First-principles data

DFT (r2SCAN) predicts that Al impurity at the Sigma 11 (113) symmetric tilt boundary about [1-10] in fcc Rh (substitutional at the most open Rh site, one solute per 0.84 nm²) (remark: this method missed its lab check) has a segregation energy from substitutional solution in bulk rhodium (negative when the solute is bound) of 0.02 eV.